Sr<sub>2</sub>LaBiO<sub>6</sub> (strontium lanthanum bismuth oxide) [R-3, #148] by DFT-r2SCAN → phonon free energy F<sub>ph</sub>(50 K) 48 meV per atom, phonon free energy F<sub>ph</sub>(100 K) 45 meV per atom, phonon free energy F<sub>ph</sub>(200 K) 31 meV per atom, phonon free energy F<sub>ph</sub>(298 K) 7 meV per atom, phonon free energy F<sub>ph</sub>(600 K) -104 meV per atom, phonon free energy F<sub>ph</sub>(1000 K) -309 meV per atom
InMo3Se3 [P63/m] by DFT-r2SCAN → phonon free energy F<sub>ph</sub>(50 K) 28 meV per atom, phonon free energy F<sub>ph</sub>(100 K) 23 meV per atom, phonon free energy F<sub>ph</sub>(200 K) 0.0 meV per atom, phonon free energy F<sub>ph</sub>(298 K) -34 meV per atom, phonon free energy F<sub>ph</sub>(600 K) -180 meV per atom, phonon free energy F<sub>ph</sub>(1000 K) -433 meV per atom
MgZn2N2 [P-3m1] by DFT-r2SCAN → phonon free energy F<sub>ph</sub>(50 K) 55 meV per atom, phonon free energy F<sub>ph</sub>(100 K) 53 meV per atom, phonon free energy F<sub>ph</sub>(200 K) 42 meV per atom, phonon free energy F<sub>ph</sub>(298 K) 22 meV per atom, phonon free energy F<sub>ph</sub>(600 K) -76 meV per atom, phonon free energy F<sub>ph</sub>(1000 K) -264 meV per atom
C15 CaRh<sub>2</sub> by DFT-r2SCAN → phonon free energy F<sub>ph</sub>(50 K) 27 meV per atom, phonon free energy F<sub>ph</sub>(100 K) 23 meV per atom, phonon free energy F<sub>ph</sub>(200 K) 2 meV per atom, phonon free energy F<sub>ph</sub>(298 K) -30 meV per atom, phonon free energy F<sub>ph</sub>(600 K) -171 meV per atom, phonon free energy F<sub>ph</sub>(1000 K) -418 meV per atom
Gd2MoO6 [I41/acd] by DFT-r2SCAN → phonon free energy F<sub>ph</sub>(50 K) 64 meV per atom, phonon free energy F<sub>ph</sub>(100 K) 62 meV per atom, phonon free energy F<sub>ph</sub>(200 K) 51 meV per atom, phonon free energy F<sub>ph</sub>(298 K) 32 meV per atom, phonon free energy F<sub>ph</sub>(600 K) -63 meV per atom, phonon free energy F<sub>ph</sub>(1000 K) -244 meV per atom
F<sub>18</sub>InSb<sub>3</sub> [P-3c1, #165] by r²SCAN+rVV10 → phonon free energy F<sub>ph</sub>(50 K) 57 meV per atom, phonon free energy F<sub>ph</sub>(100 K) 54 meV per atom, phonon free energy F<sub>ph</sub>(200 K) 40 meV per atom, phonon free energy F<sub>ph</sub>(298 K) 19 meV per atom, phonon free energy F<sub>ph</sub>(600 K) -86 meV per atom, phonon free energy F<sub>ph</sub>(1000 K) -281 meV per atom
Mn<sub>2</sub>Pd<sub>3</sub>O<sub>8</sub> (manganese palladium oxide) [C2/m, #12] by r²SCAN+U → phonon free energy F<sub>ph</sub>(50 K) 69 meV per atom, phonon free energy F<sub>ph</sub>(100 K) 67 meV per atom, phonon free energy F<sub>ph</sub>(200 K) 60 meV per atom, phonon free energy F<sub>ph</sub>(298 K) 45 meV per atom, phonon free energy F<sub>ph</sub>(600 K) -36 meV per atom, phonon free energy F<sub>ph</sub>(1000 K) -199 meV per atom
Sr2BiFeO6 [P21/c] by r²SCAN+U → phonon free energy F<sub>ph</sub>(50 K) 53 meV per atom, phonon free energy F<sub>ph</sub>(100 K) 51 meV per atom, phonon free energy F<sub>ph</sub>(200 K) 39 meV per atom, phonon free energy F<sub>ph</sub>(298 K) 18 meV per atom, phonon free energy F<sub>ph</sub>(600 K) -83 meV per atom, phonon free energy F<sub>ph</sub>(1000 K) -275 meV per atom